DFT results

the aqueous conversion of [Au(CH2N5)(H2O)] (linear, singlet, ligand bound by 1 ring N) to [Au(CH3N5)(OH)] (linear, singlet, ligand bound by 1 ring N, protonated at ring N), balanced by liquid water; ligand, in any protonation state: 5-aminotetrazolate | ωB97M-V/SMD//B3LYP-D4 with 12 explicit outer waters and a learned potential's vibrations (remark: not checked against measurements; unsure by about 10 kJ/mol) | standard Gibbs energy change at 25 °C 25.0 kJ mol⁻¹
aqueous conversion of [Ba(NH3)(OH)(H2O)5]⁺ (capped octahedral, singlet) to [Ba(NH3)(OH)(H2O)5]⁺ (capped trigonal prismatic, singlet) | ωB97M-V/SMD//B3LYP-D4 with 12 explicit outer waters and a learned potential's vibrations (remark: not checked against measurements; unsure by about 10 kJ/mol) | standard Gibbs energy change at 25 °C 23.0 kJ mol⁻¹
aqueous conversion of [Cu(C2H3O2)(H2O)5]⁺ (octahedral, doublet, ligand bound by 1 carboxyl O) to [Cu(C2H3O2)(H2O)3]⁺ (square pyramidal, doublet, ligand bound by 2 carboxyl O), balanced by liquid water; ligand, in any protonation state: acetate | PBE0-D3(BJ)/SMD//B3LYP-D4 with no outer waters (remark: not checked against measurements) | standard Gibbs energy change at 25 °C 3.7 kJ mol⁻¹
aqueous conversion of [Cd(NO3)(OH)(H2O)4] (distorted octahedral, singlet, ligand bound by 1 O) to [Cd(NO3)(OH)(H2O)2] (trigonal bipyramidal, singlet, ligand bound by 2 O), balanced by liquid water; ligand, in any protonation state: nitrate | LC-ωPBE-D3(BJ)/SMD//B3LYP-D4 with no outer waters (remark: not checked against measurements) | standard Gibbs energy change at 25 °C -21.8 kJ mol⁻¹
aqueous conversion of [TiO(NH3)(H2O)4]²⁺ (octahedral, singlet) to [Ti(NH3)(OH)2(H2O)3]²⁺ (octahedral, singlet), balanced with H2O(l) | ωB97M-V/SMD//B3LYP-D4 with 12 explicit outer waters and a learned potential's vibrations (remark: not checked against measurements; unsure by about 10 kJ/mol) | standard Gibbs energy change at 25 °C 9.0 kJ mol⁻¹
aqueous conversion of [La(HO2)(OH)(H2O)6]⁺ (distorted capped square antiprismatic, singlet, ligand bound by 1 O and 1 OH, protonated at coordinated O) to [La(HO2)(OH)(H2O)5]⁺ (square antiprismatic, singlet, ligand bound by 1 O and 1 OH, protonated at coordinated O), balanced by liquid water; ligand, in any protonation state: peroxide | ωB97M-V/SMD//B3LYP-D4 with no outer waters (remark: not checked against measurements) | standard Gibbs energy change at 25 °C -5.3 kJ mol⁻¹
aqueous conversion of [Sb(C4H3O6)(OH)]⁻ (distorted trigonal pyramidal, singlet, ligand bound by 1 alcohol O and 1 carboxyl O, protonated at alcohol O) to [Sb(C4H2O6)(H2O)]⁻ (seesaw, singlet, ligand bound by 2 alcohol O and 1 carboxyl O), balanced by liquid water; ligand, in any protonation state: L-tartrate | ωB97M-V/SMD//B3LYP-D4 with no outer waters (remark: not checked against measurements) | standard Gibbs energy change at 25 °C 7.5 kJ mol⁻¹
aqueous conversion of [Fe(HP2O7)(OH)(H2O)3]⁻ (octahedral, sextet, ligand bound by 2 phosphoryl O, protonated at phosphoryl O) to [Fe(P2O7)(H2O)4]⁻ (octahedral, sextet, ligand bound by 2 phosphoryl O), balanced by liquid water; ligand, in any protonation state: pyrophosphate | r2SCAN-D4/SMD//B3LYP-D4 with no outer waters (remark: not checked against measurements) | standard Gibbs energy change at 25 °C 2.5 kJ mol⁻¹
aqueous conversion of [Zn(C2H4O7P2)(H2O)3]²⁻ (distorted trigonal bipyramidal, singlet, ligand bound by 2 phosphoryl O, protonated at alcohol O) to [Zn(C2H5O7P2)(OH)(H2O)2]²⁻ (tetrahedral, singlet, ligand bound by 1 phosphoryl O, protonated at alcohol O and phosphoryl O), balanced by liquid water; ligand, in any protonation state: 1-hydroxyethane-1,1-diphosphonate | r2SCAN-D4/SMD//B3LYP-D4 with no outer waters (remark: not checked against measurements) | standard Gibbs energy change at 25 °C 9.5 kJ mol⁻¹
the aqueous conversion of [FeCl2(H2O)4] (octahedral, quintet) to [FeCl2(H2O)2] (tetrahedral, quintet), balanced by liquid water | r2SCAN-D4/SMD//B3LYP-D4 with no outer waters (remark: not checked against measurements) | standard Gibbs energy change at 25 °C -8.2 kJ mol⁻¹
aqueous conversion of [Ga(HO2)3(H2O)2] (trigonal bipyramidal, singlet, ligand bound by 3 O, protonated at O ×3) to [Ga(HO2)2(H2O2)(OH)(H2O)] (trigonal bipyramidal, singlet, ligand bound by 2 O and 1 OH, protonated at O ×3 and coordinated O), balanced by liquid water; ligand, in any protonation state: peroxide | PBE0-D3(BJ)/SMD//B3LYP-D4 with no outer waters (remark: not checked against measurements) | standard Gibbs energy change at 25 °C 2.9 kJ mol⁻¹
aqueous conversion of [Sb(H2PO4)(OH)2(H2O)2] (roughly square pyramidal, singlet, ligand bound by 1 phosphoryl O, protonated at phosphoryl O ×2) to [Sb(H2PO4)(OH)2] (trigonal pyramidal, singlet, ligand bound by 1 phosphoryl O, protonated at phosphoryl O ×2), balanced by liquid water; ligand, in any protonation state: phosphate | PBE0-D3(BJ)/SMD//B3LYP-D4 with no outer waters (remark: not checked against measurements) | standard Gibbs energy change at 25 °C -6.3 kJ mol⁻¹
the aqueous conversion of [Cd(HO2)3(H2O)2]⁻ (distorted trigonal bipyramidal, singlet, ligand bound by 3 O, protonated at O ×3) to [Cd(HO2)3(H2O)]⁻ (tetrahedral, singlet, ligand bound by 3 O, protonated at O ×3), balanced by liquid water; ligand, in any protonation state: peroxide | r2SCAN-D4/SMD//B3LYP-D4 with no outer waters (remark: not checked against measurements) | standard Gibbs energy change at 25 °C 4.9 kJ mol⁻¹
aqueous conversion of [CrCl(H2O)4]⁺ (square pyramidal, quintet) to [CrCl(H2O)5]⁺ (octahedral, quintet), balanced with H2O(l) | PBE0-D3(BJ)/SMD//B3LYP-D4 with no outer waters (remark: not checked against measurements) | standard Gibbs energy change at 25 °C 5.7 kJ mol⁻¹
aqueous conversion of [Ru(C4H5NO4)(H2O)3]⁺ (octahedral, doublet, ligand bound by 1 amine N and 2 carboxyl O) to [Ru(C4H6NO4)(OH)(H2O)3]⁺ (octahedral, doublet, ligand bound by 1 amine N and 1 carboxyl O, protonated at carboxyl O), balanced by liquid water; ligand, in any protonation state: L-aspartate | ωB97M-V/SMD//B3LYP-D4 with no outer waters (remark: not checked against measurements) | standard Gibbs energy change at 25 °C 25.4 kJ mol⁻¹
aqueous conversion of [Hf(C6H5O7)(OH)(H2O)3] (distorted capped trigonal prismatic, singlet, ligand bound by 1 alcohol O and 2 carboxyl O, protonated at carboxyl O) to [Hf(C6H6O7)(OH)2(H2O)2] (pentagonal bipyramidal, singlet, ligand bound by 1 alcohol OH and 2 carboxyl O, protonated at carboxyl O and coordinated alcohol O), balanced by liquid water; ligand, in any protonation state: citrate | PBE0-D3(BJ)/SMD//B3LYP-D4 with no outer waters (remark: not checked against measurements) | standard Gibbs energy change at 25 °C 11.9 kJ mol⁻¹
aqueous conversion of [ZrCl(H2O)7]³⁺ (dodecahedral, singlet) to [ZrCl(H2O)8]³⁺ (tricapped trigonal prismatic, singlet), balanced with H2O(l) | LC-ωPBE-D3(BJ)/SMD//B3LYP-D4 with no outer waters (remark: not checked against measurements) | standard Gibbs energy change at 25 °C 27.7 kJ mol⁻¹
aqueous conversion of [Fe(C2H8NO)2(OH)2(H2O)2]³⁺ (octahedral, sextet, ligand bound by 2 alcohol OH, protonated at amine N ×2 and coordinated alcohol O ×2) to [Fe(C2H7NO)2(H2O)3]³⁺ (octahedral, sextet, ligand bound by 1 alcohol O, 1 alcohol OH and 1 amine N, protonated at amine N and coordinated alcohol O), balanced by liquid water; ligand, in any protonation state: ethanolamine | PBE0-D3(BJ)/SMD//B3LYP-D4 with no outer waters (remark: not checked against measurements) | standard Gibbs energy change at 25 °C 0.9 kJ mol⁻¹
formation of trigonal-bipyramidal [InF2(H2O)3]⁺(aq) from octahedral [InF2(H2O)4]⁺(aq) (both singlets), balanced with H2O(l) | PBE0-D3(BJ)/SMD//B3LYP-D4 with no outer waters (remark: not checked against measurements; a structure keeps a stray imaginary mode) | standard Gibbs energy change at 25 °C 24.0 kJ mol⁻¹
the aqueous conversion of [Zn(C3H4N2)2(H2O)4]²⁺ (octahedral, singlet, ligand bound by 2 ring N, protonated at ring N ×2) to [Zn(C3H4N2)2(H2O)2]²⁺ (tetrahedral, singlet, ligand bound by 2 ring N, protonated at ring N ×2), balanced by liquid water; ligand, in any protonation state: imidazole | r2SCAN-D4/SMD//B3LYP-D4 with no outer waters (remark: not checked against measurements) | standard Gibbs energy change at 25 °C -1.5 kJ mol⁻¹
aqueous conversion of [Al(C2H3O2)(OH)(H2O)4]⁺ (octahedral, singlet, ligand bound by 1 carboxyl O) to [Al(C2H3O2)(OH)(H2O)3]⁺ (octahedral, singlet, ligand bound by 2 carboxyl O), balanced by liquid water; ligand, in any protonation state: acetate | r2SCAN-D4/SMD//B3LYP-D4 with no outer waters (remark: not checked against measurements) | standard Gibbs energy change at 25 °C 7.2 kJ mol⁻¹
the aqueous conversion of [Zn(C2H2N3)(H2O)5]⁺ (octahedral, singlet, ligand bound by 1 ring N) to [Zn(C2H2N3)(H2O)4]⁺ (trigonal bipyramidal, singlet, ligand bound by 1 ring N), balanced by liquid water; ligand, in any protonation state: 1,2,4-triazole | PBE0-D3(BJ)/SMD//B3LYP-D4 with no outer waters (remark: not checked against measurements) | standard Gibbs energy change at 25 °C -5.8 kJ mol⁻¹
the aqueous conversion of [Ti(C7H4O3)(OH)2(H2O)2] (distorted octahedral, singlet, ligand bound by 1 carboxyl O and 1 phenolic O) to [Ti(C7H4O3)(OH)2(H2O)] (trigonal bipyramidal, singlet, ligand bound by 1 carboxyl O and 1 phenolic O), balanced by liquid water; ligand, in any protonation state: salicylate | PBE0-D3(BJ)/SMD//B3LYP-D4 with no outer waters (remark: not checked against measurements) | standard Gibbs energy change at 25 °C -3.0 kJ mol⁻¹
aqueous conversion of [FeCl(H2O)5]⁺ (octahedral, quintet) to [FeCl(H2O)4]⁺ (trigonal bipyramidal, quintet), balanced with H2O(l) | LC-ωPBE-D3(BJ)/SMD//B3LYP-D4 with no outer waters (remark: not checked against measurements) | standard Gibbs energy change at 25 °C 5.2 kJ mol⁻¹